Q: What does PET-OMat-S (machine-learned potential) give for MnAuGa [P63/mmc]?
A: The volume is 16 Å³ per atom.

Q: What does LDA give for Mg3ZnO4 [R-3m]?
A: The volume is 9 Å³ per atom.

Q: What does HSE06 give for TiMo5 [P-1]?
A: The volume is 15 Å³ per atom.

Q: What does HSE06 give for NaRhSe2 [R-3m]?
A: The volume is 20 Å³ per atom.